Calculated properties

PET-OMat-S (machine-learned potential) predicts that SrPdP [P2_13] has a longitudinal acoustic velocity (polycrystalline average) of 4.273 km s⁻¹, a S-wave velocity of the polycrystalline material of 1.939 km s⁻¹ and a Debye temperature Θ_D from the average sound velocity of 230.6 K.

DFT-PBEsol predicts that neutral antisite Zn on the La sublattice in CaLa2Zn3 [P4/mmm] (24-atom cell, from the pure elements) has a formation enthalpy of 0.78 eV.

DFT-HSE06 gives a Zn-on-Si substitution (site 4 of 5) in carborundum [P3m1] (1 in 20) an energy of substitution of 5.02 eV.

DFT-HSE06 gives the (100) surface of CaCoNiGe2 [I-4m2] (7.9 Å film) (remark: doubtful: it includes the strain energy of another functional's geometry) a surface formation energy of 1.28 J/m^2.